First-principles data

We ran PBE0-D3(BJ)//ωB97X-D3(BJ) on the gas-phase dissociation VH(NHMe)3 → V(NHMe)3 + H (remark: not checked against measurements) and found that its bond dissociation energy at 0 K is 2.32 eV.